DFT results

rSCAN gives zinc-blende GaP (F-43m) (+0.75% biaxial strain in the (001) plane) (remark: doubtful: the k-points may have missed a band edge, or a crossing of bands) a mean electron effective mass of 0.33 m_e. Experimentally, unstrained GaP (F-43m) has an electron mass of 0.35 m_e (298 K). LDA (VWN) predicts that Al3Sb2As (I-4m2) has a computed smallest direct gap of 0.839 eV. r²SCAN gives fcc iridium (10 GPa) a phonon-limited resistivity at 300 K of 4.1 μΩ cm. Experiment gives Ir (Fm-3m) at ambient pressure a resistivity of 5.3 μΩ cm (293 K). SevenNet-l3i5 (machine-learned potential) predicts that α-elemental tin (Fd-3m) ((111) in-plane biaxial strain of +2.4%, no out-of-plane cell relaxation) has an energy relative to the unstrained cell of 7.144 meV/atom and a mean in-plane stress, positive in tension of 1.246 GPa. PBEsol gives tetragonal ZrTaC2 (P4/nmm) ((2,2) superlattice) a density of 10.46 g/cm³, a mean distance to the nearest neighbour of 2.215 Å, a lattice constant a of 3.216 Å, a lattice constant c of 9.094 Å, a mean distance from Zr to its 6 nearest neighbours of 2.298 Å and a mean distance from Ta to its 6 nearest neighbours of 2.251 Å. PBEsol predicts that perovskite-type YRh3B (Pm-3m) has an electron-phonon coupling constant λ of 0.249 and an electrons' mean free path at 300 K of 7.308 nm. MACE-MPA-0 (machine-learned potential) predicts that hexagonal MoAl2 (P6/mmm) has a volume of 15.0 Å³/atom. PBEsol predicts that cubic NaAg2 (Fd-3m) (+1.5% isotropic strain within the (001) plane) has a resistivity from phonons at 300 K (in the basal plane) of 5.512 μΩ cm, a resistivity from phonons at 300 K (along c) of 5.518 μΩ cm, an electron-phonon coupling constant λ of 0.188 and an electrons' mean free path at 300 K of 25.88 nm.